Computed values

otherwise H-terminated Si(001)-2×1, band of the rock of BH2 bonded to Ge and Si (mixed with the twist of BH2 bonded to Ge and Si; one mode per cell) at the reacting site after the step B2H6(g) → BH3* + BH3(g) (at the two atoms of one dimer (bare Si and bare Ge)), 2.4 nm² supercell by rev-vdW-DF2 (remark: the product may have lower forms) => harmonic wavenumber 595 cm-1
AlN(10-10), with one NH2 on each top Al and one H on each top N, band of the scissor of NH2 bonded to Al (4 modes per cell) at the reacting site after the step N-H* + HfCl4 → N-HfCl3* + HCl, 0.9 nm² cell by HSE06-D3(BJ) (remark: the product may have lower forms) => harmonic wavenumber (intensity-weighted mean) 1591 cm-1
bare Ru(0001), band of the antisymmetric deformation of CH3 bonded to O (2 modes per cell) at the reacting site before the step OMe* + H* → MeOH (earlier: MeOH dissociates at a bond to H), 1.0 nm² cell by rev-vdW-DF2 (remark: such values missed their lab check in r2SCAN+rVV10) => harmonic wavenumber (intensity-weighted mean) 1419 cm-1
MgO in Fm-3m, interstitial H next to interstitial H, charge 0, C3v symmetry, local vibrational mode: the highest of 4, mainly a stretch of H-H by PBEsol at r²SCAN's lattice (remark: the structure may be metastable in r2SCAN; the structure changed as it relaxed; rough, as the stretch pulls hard on its neighbours) => harmonic wavenumber (78-site cell, one k-point) 2761 cm-1
hydroxylated monoclinic HfO2(-111), with 2.3 terminal OH and 2.3 bridging OH per nm², band of the Hf-O stretch of OH bonded to two Hf (mixed with the skeletal bend at Hf bonded to three Cl and three O; one mode per cell) at the reacting site after the step O-H* + HfCl4 → O-HfCl3* + HCl, 1.3 nm² cell by PBEsol (remark: such values missed their lab check in r2SCAN+rVV10; the product may have lower forms; less sure, as it couples to atoms that were held) => harmonic wavenumber 425 cm-1
zinc oxide, defect pair of a substitutional Li impurity at the Zn site and a substitutional N impurity at the O site, charge -1, C3v symmetry, local vibrational mode: the 2nd highest of 4, 2-fold degenerate, in a phonon gap by HSE06 at r²SCAN's lattice (remark: its lab check passed, but had no case like this) => harmonic wavenumber 347 cm-1
alpha-cristobalite SiO2 (101) surface carrying 4.9 × 10¹⁴ single silanols/cm², band of the bend of OH bonded to Ga and Si (one mode per cell) at the reacting site after the step O-H* + GaMe3 → O-GaMe2* + CH4, 1.6 nm² supercell by PBEsol (remark: such values missed their lab check in r2SCAN+rVV10; the product may have lower forms) => harmonic wavenumber 1072 cm-1
4H-silicon carbide in P63mc, defect pair of the C self-interstitial and the C self-interstitial, 4H polytype, charge 0, Cs symmetry, local vibrational mode: the 2nd highest of 7, shared by the defect's C and C by HSE06 at r²SCAN's lattice => harmonic wavenumber 1398 cm-1
H-terminated Si0.5Ge0.5(100)-(2×1) (one H per dimer atom), band of the bend of GeH bonded to Ge and two Si (2 modes per cell) at the reacting site after the step Si-H* + HfCl4 → Si-HfCl3* + HCl, 1.2 nm² supercell by rev-vdW-DF2 (remark: one random arrangement of the alloy; the product may have lower forms) => harmonic wavenumber (intensity-weighted mean) 534 cm-1
gaseous VBr2, name: vanadium dibromide by ωB97X-D3(BJ) => harmonic wavenumber (mode 1 of 4 in ascending order) 34 cm-1, harmonic wavenumber (mode 2 of 4 in ascending order) 35 cm-1, harmonic wavenumber (mode 3 of 4 in ascending order) 209 cm-1, harmonic wavenumber (mode 4 of 4 in ascending order) 403 cm-1
hydroxyl-covered (0001) face of alpha-Al2O3 with 15.3 bridged OH groups/nm², band of the bend of CH bonded to two C (mixed with the bend of OH bonded to two Al and Hf; the 5th highest in wavenumber of 7 such; one mode per cell) at the reacting site after the step O-H* + Hf(MeCp)2Me(OMe) → O-Hf(MeCp)2(OMe)* + CH4, 1.4 nm² supercell by r²SCAN+rVV10 (remark: such values missed their lab check in r2SCAN+rVV10; the product may have lower forms) => harmonic wavenumber 887 cm-1
monoclinic zirconia in P21/c, substitutional N impurity at the O site, charge +4, at a 3-fold site of O, C1 symmetry, local vibrational mode: the 2nd highest of 2, an asymmetric O-N-O stretch by HSE06 at r²SCAN's lattice (remark: its lab check passed, but had no case like this) => harmonic wavenumber 1031 cm-1
gallium nitride, defect pair of a substitutional B impurity at the Ga site and H in an interstitial position, charge +1, Cs symmetry, local vibrational mode: the 5th highest of 13 by r2SCAN => harmonic wavenumber 802 cm-1, harmonic wavenumber (¹⁰B in place of ¹¹B at the defect's B) 803 cm-1, harmonic wavenumber (¹⁵N in place of ¹⁴N at an N 1.52 Å from the defect's B) 792 cm-1
beta-Si3N4 in P63/m, B on Si's site next to Si on N's site, charge +2, C1 symmetry, local vibrational mode: the highest of 2, mainly a stretch of N-B by r2SCAN => harmonic wavenumber 1253 cm-1, harmonic wavenumber (¹⁰B in place of ¹¹B at the defect's B) 1288 cm-1, harmonic wavenumber (¹⁵N in place of ¹⁴N at an N 1.44 Å from the defect's B) 1241 cm-1
IGZO in P2/m, defect pair of a substitutional Al impurity at the Zn site and the O self-interstitial, Ga and Zn ordered in rows, charge -1, C1 symmetry, local vibrational mode: the highest of 5 found about its light atoms by HSE06 at r²SCAN's lattice (remark: its lab check passed, but had no case like this; further local modes may be missing) => harmonic wavenumber (84-site cell, one k-point) 942 cm-1
gaseous SnClI, name: chloroiodotin by ωB97X-D3(BJ) => harmonic wavenumber (mode 1 of 3 in ascending order) 99 cm-1, harmonic wavenumber (mode 2 of 3 in ascending order) 219 cm-1, harmonic wavenumber (mode 3 of 3 in ascending order) 362 cm-1
clean Si0.25Ge0.75(001)-2×1, band of the bend of SiH bonded to two Ge and Si (2 modes per cell) at the reacting site after the step Si2H6(g) → Si2H5* + H* (at the two atoms of one dimer (bare Si and bare Si)), 2.5 nm² supercell by rev-vdW-DF2 (remark: the product may have lower forms) => harmonic wavenumber (intensity-weighted mean) 580 cm-1
clean Si0.75Ge0.25(001)-2×1, band of the antisymmetric Si-H stretch of SiH3 bonded to Si (one mode per cell) at the reacting site after the step SiH4(g) → SiH3* + H* (at the two atoms of one dimer (bare Si and bare Si)), 2.4 nm² supercell by PBEsol (remark: the product may have lower forms) => harmonic wavenumber 2150 cm-1
zinc-blende InP in F-43m, C on P's site next to interstitial H, charge 0, C3v symmetry, local vibrational mode: the highest of 4, mainly a stretch of C-H by PBEsol at r²SCAN's lattice => harmonic wavenumber (64-site cell, one k-point) 2799 cm-1
gaseous IrOBr, name: bromooxoiridium by ωB97X-D3(BJ) => harmonic wavenumber (mode 1 of 3 in ascending order) 109 cm-1, harmonic wavenumber (mode 2 of 3 in ascending order) 290 cm-1, harmonic wavenumber (mode 3 of 3 in ascending order) 1059 cm-1
Ge(100)-(2×1) with coadsorbed OH and H (one pair per dimer, all OH along one edge of the dimer row), gain peak (mostly the antisymmetric C-H stretch of CH3 bonded to N; the 2nd highest in wavenumber of 3 such) in the infrared difference spectrum (after less before, reacting groups only, field normal to the surface, 20 cm-1 line width) of the step O-H* + Hf(NMe2)4 → O-Hf(NMe2)3* + HNMe2, 1.3 nm² supercell by r²SCAN+rVV10 (remark: the product may have lower forms) => harmonic wavenumber 3015 cm-1